Calculated properties

[PBE] GaAlBiAs [I212121] (remark: doubtful: it includes the strain energy of another functional's geometry): energy of mixing from GaAlBi2 and GaAlAs2 in the P-4m2 structure = 30.85 meV/atom